DFT results

AgRbK2OI2 (I4mm) | DD-RSH-CAM | calculated E_gap: 4.7 eV
Au2In2TeSe3 (C2, #5) | HSE06 | calculated E_gap: 0.7 eV
PbCd2SeTe2 (Cm, #8), +0.75% strain applied along the [010] axis | PBEsol | calculated E_gap: 1.2 eV
Mg2SeTe (P-4m2, #115) | HSE06 | calculated E_gap: 2.8 eV